First-principles data

B3LYP-D4/C-PCM with no outer waters gives [Ti(HPO₄)(OH)₃(H₂O)₂]⁻(aq) (distorted octahedral, singlet, ligand bound by 1 phosphoryl O, protonated at phosphoryl O; ligand, in any protonation state: phosphate) a highest harmonic wavenumber of 3808 cm-1.

r2SCAN gives a Ga atom (bonded to 4 O; 3.21 Å from the defect) at interstitial H (charge -1; as H on metal; nearest metals In at 1.8 Å, In at 1.9 Å, Ga at 3.1 Å, Ga at 3.2 Å and Zn at 3.4 Å) in InGaZnO₄ in the amorphous state (remark: such values missed their lab check; a learned potential made the glass; usually not the lowest form at this charge; includes a lasting rearrangement of the glass) a quadrupole coupling C_Q of ⁷¹Ga of 13.1 MHz and a field-gradient asymmetry η of 0.36.